First-principles data

Task: estimate the Boltzmann transport at a constant relaxation time (r²SCAN's bands fitted to HSE06's, with spin-orbit coupling) result for Na2ZnSn3 (space group Cm, monoclinic) (temperature: 300, bands: hse06).
Answer: undoped Seebeck coefficient at 300 K -2 μV/K